r2SCAN predicts that Li15Cu8As6 in R-3m (wavelength: 633, thickness: 10) has a least plasma energy over polarisations of 1.35 eV, a ratio of the second-greatest to the greatest of the three principal plasma energies of 1, a reflectance at 633 nm of 48 %, a plasmonic quality −ε1/ε2 at 633 nm of 0.00, a lightness L* of 71 and a redness a* of 5.